First-principles data

At the PBEsol on HSE06 geometries level, a Hf-on-In substitution neighboring an In monovacancy in monoclinic InGaZnO4 (P2/m) (Ga and Zn ordered in rows, charge -1, spin 1/2, on the In site with 6 O at a mean 2.19 Å and the In site with 6 O at a mean 2.19 Å, about C1 symmetry, nucleus: In with 6 O at 2.11 to 2.26 Å, 3.99 Å from the atom with the most spin) (remark: the sign means little, as η is near 1) shows a quadrupolar coupling constant C_Q of ¹¹⁵In of -126 MHz.
At the r²SCAN on HSE06 geometries level, a vanadium-on-In substitution in bixbyite In2O3 (charge 0, spin 1, on the In site with 6 O at a mean 2.19 Å, about C2 symmetry, nucleus: In with 6 O at 2.12 to 2.25 Å, 3.35 Å from the atom with the most spin, mean of 2 alike) shows a quadrupolar coupling constant C_Q of ¹¹⁵In of -101 MHz and an atomic spin population (Voronoi partitioning) of 0.004 electrons.
At the DD-PBE0 on HSE06 geometries level, an In-on-Hf substitution neighboring a Sn-on-Hf substitution in monoclinic HfO2 (P2_1/c) (charge 0, spin 1/2, about C1 symmetry, nucleus: In with 7 O at 2.10 to 2.38 Å, part of the defect, 2.22 Å from the atom with the most spin) (remark: a lower, rearranged state exists) shows a quadrupolar coupling constant C_Q of ¹¹⁵In of 118 MHz and an atomic spin population (Voronoi partitioning) of -0.004 electrons.